Calculated properties

r2SCAN+rVV10 predicts that a single W atom adsorbed on clean TiN(100) has a distance to the closest N atom at the transition state for the easiest surface hop of 2.00 Å, an adatom z coordinate at the saddle point of the easiest hop, with the clean surface's topmost atom at z = 0 of 1.62 Å, a net atomic charge from Bader analysis at the saddle of the easiest hop of 0.23 e and an absolute Hirshfeld spin moment of the adatom at the saddle point of the easiest hop of 1.47 Bohr magnetons.